Simulation summary

Substitutional silver on the magnesium site (AgMg) in magnesium silicide (Fm-3m) (1 in 32) was studied in DFT-PBE (remark: doubtful: it includes the strain energy of another functional's geometry), where its ΔE_sub equals 0.54 eV.

Within DFT-PBE, a neutral Te-on-Sb antisite (site 2 of 2) in GeSb2SeTe3 (R3m) (28-atom cell) is found to have an electronic DOS in a window of about ±0.4 eV centered on the Fermi energy of 0.383 states/eV per atom.